Formula & Space group & System & Functional & Remark & Result \\
\hline
CdIn4As4Se & R3m & Se vacancy, in the growth that favours it most & r2SCAN+rVV10 with HSE06 band edges & - & defect formation energy at the valence band maximum (q = +2) 1.27 eV; defect formation energy at the valence band maximum (q = +1) 1.52 eV; defect formation energy at the valence band maximum (q = 0) 1.41 eV; defect formation energy at the valence band maximum (q = -1) 2.48 eV \\
Mg$_4$PdAu$_3$ (10$\bar{1}$1) & #166 & top layer Mg, then Au, Mg and Pd & r²SCAN & - & work function Φ 3.59 eV \\
BaF3 & Pmmn & (010) surface, ending in F over BaF, from the bulk band edges & r²SCAN & - & electron affinity (EA) 6.25 eV \\
Ti$_3$W & #225 & neutral titanium vacancy (VTi), Wyckoff position 8c at (0.25, 0.25, 0.25), Ti-rich limit & r²SCAN & - & defect formation energy (no ionic relaxation) 3.24 eV \\
corundum (Al$_2$O$_3$) & - & substitutional chlorine on the oxygen site paired with an oxygen vacancy (ClO–VO) & HSE & the host may rearrange around Cl_O–v_O(-2); a lower state of Cl_O–v_O(-2) may be missing; the host may rearrange around Cl_O(-1) & association energy (Cl$_{\mathrm{O}}$[-] + V$_{\mathrm{O}}$[-] → (Cl$_{\mathrm{O}}$–V$_{\mathrm{O}}$)[2-], positive means attraction) 2.11 eV \\
LaY$_7$O$_{12}$ & #15 & substitutional magnesium on the yttrium site (MgY), Wyck. 4b, frac. coords. 0 0.5 0 & r2SCAN with HSE06 band edges & - & N$_{unpaired}$ (q = +1) 0.00; N$_{unpaired}$ (q = 0) 1; N$_{unpaired}$ (q = -1) 0.00 \\
In$_4$SnS$_4$ & #205 & neutral tin vacancy (VSn), Sn-rich & r2SCAN+rVV10 & - & E$_f$ 3.48 eV \\
PrErH$_2$Cl$_4$ & #187 & erbium vacancy (VEr), in equilibrium with the host's decomposition products & r2SCAN+rVV10 with HSE06 band edges & further charges may be stable & formation energy with the Fermi level at midgap 4.58 eV \\
ordered Hf$_{0.5}$Zr$_{0.5}$O$_2$ & #4 & substitutional sulfur on the oxygen site (SO), 2a (0.43, 0.14, 0.37) & DD-RSH-CAM & further charges may be stable & E(-/2-) - E$_{VBM}$ 6.03 eV; E$_{CBM}$ - E(-/2-) 0.71 eV \\
SrGa$_2$O$_4$ & #14 & substitutional magnesium on the gallium site (MgGa), Wyckoff position 4e at (0.4, 0.63, 0.59) & r2SCAN with HSE06 band edges & - & zero-phonon energy for electron capture at a centre of charge 0 2.97 eV; relaxation energy for electron capture in charge state 0 1.53 eV; mean phonon energy ħω for electron capture at q = 0 49 meV; lower bound on the Huang–Rhys factor S for electron capture in charge state 0 31.3; configuration-coordinate crossing-point barrier for electron capture by the 0 charge state 0.34 eV; E$_{em}$ (radiative e⁻ capture, initial charge 0) 1.44 eV \\
Ba$_2$Ca$_3$Mg$_2$ (001) & #65 & top layer Ba$_2$Ca$_2$, then CaMg$_2$ & r²SCAN & - & work function Φ 2.69 eV \\
Zr$_5$BN$_4$ (100) & #87 & top layer half a layer of ZrB, then ZrN & r²SCAN & - & E$_{surf}$ 2.12 J/m² \\
AlN & #186 & Hf$_{\mathrm{i}}$ diffusion, wurtzite, +4 charge state & HSE & In r2SCAN a form with the displaced host atom further from the guest, or the host further rearranged, lies up to 0.6 eV below the lowest compact form & migration barrier in the (0 0 1) plane 1.79 eV \\
Rb$_2$In$_2$(Te$_4$O$_{10}$)(TeO$_3$)$_2$ & #2 & substitutional nitrogen on the oxygen site (NO), 2i site at (0.23, 0.57, 0.73) & HSE & - & E(3+/2+) - E$_{VBM}$ 0.69 eV; E$_{CBM}$ - E(3+/2+) 3.61 eV \\
CsHoCdTe$_3$ & #63 & cadmium vacancy (VCd) & r2SCAN+rVV10 with HSE06 band edges & - & N$_{unpaired}$ (q = 0) 0.00; N$_{unpaired}$ (q = -1) 1; N$_{unpaired}$ (q = -2) 0.00 \\
titanite-type CaGe$_2$O$_5$ & #15 & small electron polaron & r²SCAN & no self-trapped carrier was found & energy gain upon self-trapping 0.00 eV \\